When InGaAlN3 (Cm, No. 8) ((001) plane strained biaxially by -0.5%) is calculated with PBEsol, the volume is 12.2 Å³ per atom.

We ran SevenNet-0 (machine-learned potential) on LaYTi2O6 (P4/mmm, No. 123) and found that its volume is 12.1 Å³ per atom.